## Cu2CrSe4 (space group I-42m, #121)
TASK results
calculated band-gap energy: 0.26 eV

## Pd2NiSn (space group P4/nmm)
HSE12 results
volume per atom: 14.7 A^3/atom

## Ti3In (space group P4/mmm, #123)
rev-vdW-DF2 results
density of states N(E) averaged over approximately EF ± 0.2 eV: 1.731 states/eV per atom

## ZrSnTe10 (space group Amm2, #38)
r²SCAN+rVV10 results
unit-cell edge length a: 14.11 Å
lattice constant b: 3.944 Å
unit-cell parameter c: 15.04 Å
mass density: 5.899 g/cm^3
mean nearest-neighbour (NN) spacing: 2.877 Å
shortest Te nearest-neighbour distance: 2.728 Å

## K3In2Br5 (space group I4/mmm, #139), -2.4% biaxial strain parallel to (100)
evGW@r²SCAN results
calculated band-gap energy: 3.25 eV

## TlCrIO6 (space group C2, #5), all spins aligned parallel
MGGAC results
max. atomic spin moment ms: 2.055 Bohr magnetons

## TiNbSi2As2 (space group P4mm)
HSEsol results
calculated band-gap energy: 0.00 eV

## La4RhAg3 (space group Pmm2, #25)
PET-OMat-S (machine-learned potential) results
volume per atom: 27.8 A^3/atom

## TiMnPdCd (space group Pmmm), +1.5% biaxial strain in the (010) plane, other dimensions held
r2SCAN results
remark: doubtful
net magnetic moment μ: 0.40 μB per atom

## Ag2HgPbS2Te2 (space group C2, #5), uniaxial strain ε = -1% along [010]
HSE06 results
remark: doubtful
calculated direct band gap: 0.237 eV

## Sc3Zn4Si2 (space group P-62m, #189)
OFR2 results
formation enthalpy: -0.58 eV/atom

## AgSnSb (space group F-43m, #216)
PET-OMAD-S (machine-learned potential) results
remark: without LO-TO splitting
highest-frequency Γ mode without LO–TO splitting: 105 1/cm